Calculated properties

reaction Mo(N(CH3)2)4* → Mo(N(CH3)2)3* + N(CH3)2* on Mo(110) precovered with 24.0 B per nm², slab cell with a surface area of 1.75 nm² by harmonic transition-state theory on optB88-vdW//rev-vdW-DF2 (remark: the same calculation in rev-vdW-DF2 missed its lab check on clean surfaces' barriers; the saddle has no imaginary mode on a rigid slab; the surface itself rearranges; the search may have missed a lower arrangement of the layer; may be too fast, as any rise to the separated fragments isn't counted) => log10 of the forward rate constant in s⁻¹ at 200 °C 13.0, log10 of the forward rate constant in s⁻¹ at 300 °C 13.1, log10 of the forward rate constant in s⁻¹ at 400 °C 13.1, log10 of the probability of reaction per surface impingement from the gas at 300 °C 0.0
Mo2C [Pbcn], r2SCAN structure, axes a < c < b by PBEsol + Boltzmann transport with a constant mean free path (remark: not checked against measurements) => orbital contribution to the transverse MR ratio (3-axis avg., B·λ = 100 T·nm) 3.1 %, orbital contribution to the transverse MR ratio (3-axis avg., B·λ = 1000 T·nm) 62 %, orbital contribution to the longitudinal magnetoresistance at Bλ = 100 T nm, averaged over x, y and z 1.6 %, orbital contribution to the longitudinal magnetoresistance at Bλ = 1000 T nm, averaged over x, y and z 27 %
amorphous indium gallium zinc oxide with an atomic ratio of In:Ga:Zn = 1:3:2, O atom (bonded to 2 Ga and 2 Zn; 3.01 Å from the defect) at interstitial H (charge -1; as a hydroxyl; nearest metals Zn at 2.4 Å, In at 2.7 Å, In at 2.8 Å, Ga at 2.8 Å and Ga at 3.0 Å) by r2SCAN meta-GGA (remark: such values missed their lab check; a learned potential made the glass; it may ionize in a larger cell; metals trap two of the electrons, and in HSE06 such forms are almost never as stable as charge +1) => ¹⁷O quadrupole coupling C_Q (eQV_zz/h) 2.23 MHz, asymmetry parameter η of the electric field gradient tensor 0.72
suspended 12-cation-layer-thick TiO2 membrane cut parallel to the (110) plane of anatase (I41/amd), no adsorbates by HSE06 on r2SCAN+rVV10 geometries (remark: not checked against measurements) => E_surf (mean of both faces) 1.23 J/m^2, size of the vacuum-level shift from one face to the other 0.01 eV
aqueous cleavage of the Si-Si bond of SiH(OH)-SiH2 in the ring SiH(OH)(SiH2)3 (a cluster model of amorphous silicon) by HF, plus 3 explicit H2O, etchant conc. 1 M, proceeding associatively by DLPNO-CCSD(T)/CBS//B3LYP-D4 plus ωB97M-V/SMD solvation (remark: this method missed its lab check; in ωB97M-V/SMD it lies below a neighboring minimum, so is no barrier from that side) => ΔG(TS3, H transfer) vs. separated reactants at 25 °C 21.4 kJ/mol
Ti(CH3)(NH2)Cl3* → Ti(NH2)Cl3* + CH3* on N/Ti-terminated TiN(100) by rev-vdW-DF2 => breaking Ti-C bond distance at the TS 3.62 Å, absolute value of the transition-state imaginary frequency, frozen slab 53 cm⁻¹, q_Bader(ads) at the TS -1.11 e, ZPE difference between transition state and initial state 0.00 eV
2H-MoS2, substitutional arsenic on the molybdenum site by HSE06 hybrid DFT (remark: a charge may not be stable; this method missed its lab check) => (-1/-2) CTL above the VBM 1.43 eV, (-1/-2) CTL below the CBM 0.02 eV
Ru2P [Pnma], structure optimized with r2SCAN, axes chosen so that c > a > b by r2SCAN meta-GGA => Sharvin conductance per unit area through the (001) plane 0.348 ×10¹⁵ S/m², Sharvin conductance per unit area through the (100) plane 0.394 ×10¹⁵ S/m², Sharvin conductance per unit area through the (010) plane 0.348 ×10¹⁵ S/m², Sharvin conductance per unit area through the (110) plane 0.359 ×10¹⁵ S/m², Sharvin conductance per unit area through the (101) plane 0.369 ×10¹⁵ S/m², Sharvin conductance per unit area through the (011) plane 0.337 ×10¹⁵ S/m²